Computed values

In experiments on AgInO2 (R-3m), the band gap is 2.0 eV. delafossite AgInO2 (space group R-3m) was studied in PBE0, where its calculated Eg equals 2.3 eV.
In experiments on Ge (Fd-3m), the static permittivity is 16.2 (diamond). Within hybrid DFT (HSE06), diamond-cubic Ge (space group Fd-3m, #227) is found to have a static k value of 16.